crystal & space group & method & remark & magnetic moment per atom [μB/atom] \\
\hline
monoclinic Nd2Ti4O11 & C2/c & r2SCAN & 4f moments left out & 0.00 \\
tetragonal ordered Na0.25Li0.75F & I4/mmm & r²SCAN+U & - & 0.00 \\
byströmite (magnesium antimonate) & - & r²SCAN+rVV10 & - & 0.00 \\
tetragonal LiLuO2 & I4_1/amd & PBE & - & 0.00 \\
hexagonal Tl17O7Br3 & P6_3/mmc & r²SCAN+rVV10 & - & 0.00 \\
LuYSc2O6 & Pmc21 & r2SCAN & - & 0.00 \\
Ho2Ni3B6 & Cmmm & r2SCAN & 4f moments left out; the magnetic order is undecided & 0.05 \\
monoclinic Y8C3I9 & C2/m & r²SCAN+rVV10 & - & 0.00 \\
monoclinic NaGeBr3 & Cc & r²SCAN+rVV10 & - & 0.00 \\
Li3Au4Sn & Im-3m & PBEsol & - & 0.00 \\
orthorhombic aurous chloride & Cmme & vdW-DF-cx & - & 0.00 \\
Ca2TlN & Cmcm & r2SCAN & - & 0.00 \\
monoclinic Ca5Au2 & C2/c & r²SCAN+rVV10 & - & 0.00 \\
orthorhombic NaLi2BO3 & Imm2 & r2SCAN & - & 0.00 \\
tetragonal Li3CuS2 & P-4m2 & HSE06 & - & 0.00 \\
cubic LiMgZnAl & F-43m & PBEsol & - & 0.00 \\